Calculated properties

ordered MgTe₀.₅Se₀.₅ in P4/mmm
functional: M06-SX
remark: doubtful: it includes the strain energy of another functional's geometry
energy of mixing from MgSe and MgTe in the Fm-3m structure: 59.80 meV/atom